First-principles data

V5CrGe2 (P-4m2, #115)
functional: r2SCAN
Ge 4p PDOS per atom integrated over occupied states: 3.2
occupied Ge 4p band center relative to the Fermi level: -3.69 eV